Calculated properties

Zr5Os (space group C2/m) by r2SCAN+rVV10 => volumetric mass density 8.51 g/cm3, E_hull (compound itself excluded from the hull) 39 meV per atom, atomisation energy per atom 6.58 eV per atom, DOS at EF 1.16 per eV per atom
Rb2CuAlSb2 (space group Pmmn) by an independent-particle absorption spectrum (r2SCAN+rVV10, shifted to HSE06's gap) => birefringence at a wavelength of 589 nm 1.011, n(589 nm) 3.21, computed optical absorption edge minus bandgap 0.12 eV
orthorhombic MoHfB₂ (space group Amm2) by r²SCAN => computed bandgap energy 0.00 eV
AlB2-type YB₂ by r²SCAN => electron-phonon resistivity at 300 K along the direction of highest conductivity 14.10 μΩ cm, resistivity anisotropy ρ_max/ρ_min 1.11, electrical resistivity due to phonon scattering at 77 K, calculated with Ziman's formula and the r2SCAN functional 1.00 μΩ cm, temperature coefficient of resistivity (TCR) due to electron-phonon scattering at 300 K, calculated with r2SCAN 0.481 % per K, Drude mean free time of electrons at 300 K from the r2SCAN functional 12.4 fs, Drude plasma frequency calculated with r2SCAN 5.21 eV
monoclinic Sn₃Lu₂Cs₂O₁₀ (space group C2/m) by r²SCAN => net spin moment 0.00 μB/atom
tetragonal GaBeCo₄Si₂ (space group P4/mmm) by r²SCAN => elastic shear modulus 120 GPa, modulus of elasticity 307 GPa
SrCaAuSb (space group F-43m) by r²SCAN => volumetric mass density 6.50 g/cm3, E_hull (compound itself excluded from the hull) 50 meV per atom, atomisation energy per atom 3.49 eV per atom
trigonal CoFeRbH₆ (space group P3m1) by r²SCAN => formation energy from the elements -0.02 eV per atom
tetragonal HgCaCl₄ (space group I4₁/a) by r2SCAN+rVV10 => formation energy from the elements -1.80 eV per atom
SnSO4 (space group Pnma), scheme: MBD-FI, parts: layers by HSE06+TS (on r2SCAN+rVV10's structures) => HSE06+TS exfoliation energy 38.7 meV/Å²
cubic TlK₂AsS₃ (space group P2₁3), gap: HSE06, wavelength: 589, thickness: 500 by r2SCAN+rVV10 with independent particles and HSE06's gap, at 589 nm => optical birefringence at λ = 589 nm (provided ħω is below the direct bandgap) 0.000
tetragonal BiMg₄KAs₂ (space group P4/mmm) by r²SCAN => volumetric mass density 3.67 g/cm3, E_hull (compound itself excluded from the hull) 97 meV per atom, atomisation energy per atom 2.60 eV per atom
hexagonal LiPO₃ (space group P6₄) by r²SCAN => ε∞ 1.79
rhombohedral NbNaO₃ (space group R3c) by r²SCAN => ε∞ 4.78, wavenumber of the softest optical phonon 101 cm⁻¹, ω_max(Γ) with LO–TO splitting 916 cm⁻¹, frequency of Na vibrating in phase with its periodic images 188 cm⁻¹
rhombohedral BaAl₂O₇B₂ (space group R32) by r²SCAN => V/N 14.9 Å³ per atom
orthorhombic Al₁₀Fe₂Y (space group Cmcm) by r²SCAN => net spin moment 0.00 μB/atom
tetragonal SnCs₄SiP₄ (space group P4̄2m) by r2SCAN+rVV10 => computed bandgap energy 1.12 eV
tetragonal Tl₅Cs₃ (space group P4/mmm) by r2SCAN+rVV10 => volumetric mass density 6.62 g/cm3, E_hull (compound itself excluded from the hull) 71 meV per atom, atomisation energy per atom 1.89 eV per atom, DOS at EF 0.31 per eV per atom
NbPt3 (space group P21/m) by r²SCAN => formation energy from the elements -0.72 eV per atom
KLiI2 (space group Pna21) by r²SCAN => volumetric mass density 3.24 g/cm3, E_hull (compound itself excluded from the hull) 31 meV per atom, atomisation energy per atom 2.75 eV per atom
L12 Mn3Rh (space group Pm-3m) by r²SCAN => formation energy from the elements -0.33 eV per atom
tetragonal PtOsZr₂Sb₂ (space group P4̄m2) by HSE06 => computed bandgap energy 1.40 eV
monoclinic Ba₄O₅ (space group Pm) by r²SCAN => V/N 20.1 Å³ per atom
rhombohedral In₂Zr₅C₃ (space group R3̄m) by r²SCAN => net spin moment 0.00 μB/atom
La2CoFeO6 (space group C2/m) by r2SCAN+U => V/N 11.9 Å³ per atom
orthorhombic NiW₃B₃ (space group Cmcm) by r2SCAN+rVV10 => majority-minus-minority spin polarisation of the current 0.0 %, root-mean-square band velocity at EF 5.01 10⁵ m/s, smallest principal value of the plasma frequency tensor 3.88 eV, ρ × λ 14.8 10⁻¹⁶ Ω m², best-axis ρλ product 13.3 10⁻¹⁶ Ω m², product of bulk resistivity and mean free path along the least favourable axis 16.1 10⁻¹⁶ Ω m²
hexagonal Na₂S (space group P6₃mc) by r2SCAN+rVV10 => formation energy from the elements -1.19 eV per atom [lab value: Na2S (cubic, Fm-3m): formation enthalpy = -372 kJ/mol (298 K)]
orthorhombic CaCl₂ (space group Pnnm) by r²SCAN => computed minimum direct energy gap 6.02 eV [lab value: band gap = 10.5 eV (single crystal, XPS and quantum yield)]
orthorhombic SbOF (space group Ama2) by r2SCAN+D4 => computed minimum direct energy gap 4.26 eV
rhombohedral Al₂LiNa₅F₁₂ (space group R3) by r²SCAN => net spin moment 0.00 μB/atom
AuGeSb2Se5 (space group P2/m) by HSE06 => computed minimum direct energy gap 0.62 eV
orthorhombic Au₂Pd (space group Immm) by isotropic Eliashberg theory in PBEsol => superconducting transition temperature from isotropic Eliashberg theory 0.0 K